Computed values

Task: estimate the rev-vdW-DF2 result for subsurface hydrogen occupying an interstitial position in Mo(100) (weakest-bound H at 10.1 atoms/nm² (8/cell), most stable subsurface site at depth ≤ 2.15 Å, others still adsorbed).
Answer: H height above the topmost atoms of the clean surface -1.20 Å, shortest H–Mo distance 1.83 Å, distance from H to its nearest H neighbor in the adlayer 2.37 Å and Bader charge of the hydrogen atom -0.49 e